Computed values

DFT-LDA predicts that As1 B1 Si2 in #122 (pressurized to 4.5 GPa) (remark: without LO-TO splitting) has a top zone-centre optical mode of 790 cm^-1.
SevenNet-0 (machine-learned potential) predicts that Ag3 Cu1 Ni2 Sn2 in #38 (remark: without LO-TO splitting) has a top zone-centre optical mode of 205 cm^-1.
DFT (PBEsol) gives As2 Ca1 O8 Pt1 in #12 (-1% (001) biaxial strain) (remark: without LO-TO splitting) a top zone-centre optical mode of 912 cm^-1.
DFT (PBEsol) gives PdAl2 in Fm-3m (+1.2% biaxial strain in the (001) plane) (remark: without LO-TO splitting) a top zone-centre optical mode of 293 cm^-1.
r2SCAN meta-GGA predicts that As1 B4 P1 Sb2 in #38 (-0.75% (010) biaxial strain) (remark: without LO-TO splitting) has a top zone-centre optical mode of 709 cm^-1.
DFT (PBEsol) predicts that Ag4 Ba1 Sb2 in #166 (remark: without LO-TO splitting) has a top zone-centre optical mode of 147 cm^-1.
rVV10 gives 1T-tin diselenide (+4.5% [11-20] uniaxial strain) (remark: without LO-TO splitting) a top zone-centre optical mode of 210 cm^-1.
rVV10 gives Hf2 S4 Se2 Ti1 in #156 (remark: without LO-TO splitting) a top zone-centre optical mode of 318 cm^-1.
DFT (PBEsol) gives Be1 Pb1 S4 Zn2 in #156 (remark: without LO-TO splitting) a top zone-centre optical mode of 523 cm^-1.
DFT (PBEsol) gives Ga2 Pt3 Zn1 in #123 (remark: without LO-TO splitting) a top zone-centre optical mode of 197 cm^-1.
DFT (PBEsol) predicts that Hf4 N4 Sc1 in #87 (remark: without LO-TO splitting) has a top zone-centre optical mode of 563 cm^-1.
vdW-DF3-opt2 gives Ga1 S1 Se1 Tl1 in #186 (remark: without LO-TO splitting) a top zone-centre optical mode of 283 cm^-1.
HSE06 hybrid DFT predicts that RbTlPb2Cl6 in R3 (remark: without LO-TO splitting) has a top zone-centre optical mode of 234 cm^-1.
DFT (PBEsol) gives ordered Cd0.2Mg0.8O in #119 (sheared by +4.5% between the [001] and [100] axes) (remark: without LO-TO splitting) a top zone-centre optical mode of 633 cm^-1.
MACE-MPA-0 (machine-learned potential) predicts that C2 Si1 Sn1 Y6 in #225 (remark: without LO-TO splitting) has a top zone-centre optical mode of 473 cm^-1.
DFT (PBEsol) predicts that Ca1 Lu1 Rh2 in #123 (remark: without LO-TO splitting) has a top zone-centre optical mode of 237 cm^-1.